* H-terminated Si(100)-(2×1) with one H per dimer atom, reaction Si-H* + GaEt3 → Si-Et* + GaHEt2 (ligand's swap with surface hydrogen), 1.18 nm² supercell: r2SCAN+rVV10 TS bond length of the new Si-C bond 2.51 Å, TS bond length of the new Ga-H bond 1.68 Å, saddle-point distance R(Si···H) of the bond broken in the reaction 1.69 Å, saddle-point distance R(Ga···C) of the bond broken in the reaction 2.15 Å